DFT results

We ran DFT-r2SCAN on K on Ga's site in wurtzite GaN (P63mc) (in its lowest form at each charge) (remark: not checked against measurements) and found that its (-1/-2) level relative to the valence band maximum is 1.18 eV, its pressure coefficient of ε(-1/-2) − E$_V$ is 4 meV/GPa and its d[E$_C$ − ε(-1/-2)]/dP is 31 meV/GPa.
When F adatom on free-standing monolayer black phosphorus is calculated with DFT-HSE06 (remark: such values missed their lab check), the (+1/0) level relative to the valence band maximum is 0.51 eV, the (+1/0) level's depth below the conduction band minimum is 1.09 eV, the ε(+1/0) − E$_{vac}$ is -4.95 eV, the (0/-1) level relative to the valence band maximum is 1.24 eV, the (0/-1) level's depth below the conduction band minimum is 0.35 eV and the ε(0/-1) − E$_{vac}$ is -4.22 eV.